First-principles data

Within transition-state theory on rev-vdW-DF2//r2SCAN+rVV10, the reaction SiCl4 → SiCl3* + Cl* on p(2×2) asymmetric-dimer structure of clean Si0.5Ge0.5(100) (1.22 nm² supercell, gas pressure 10 Pa) (remark: this method missed its lab check on sticking probabilities; a by-product's leaving isn't counted; a lower path may exist; one random arrangement of the alloy; the saddle covers only part of the step; with estimated vibrations) is found to have a log10 of the net rate per site in s⁻¹ at 150 °C, for this reaction in the absence of competing ones of -0.2, a log10 of the net rate per site in s⁻¹ at 250 °C, for this reaction in the absence of competing ones of 0.0, a log10 of the net rate per site in s⁻¹ at 350 °C, for this reaction in the absence of competing ones of 0.2 and a log10 of the net rate per site in s⁻¹ at 450 °C, for this reaction in the absence of competing ones of -0.3.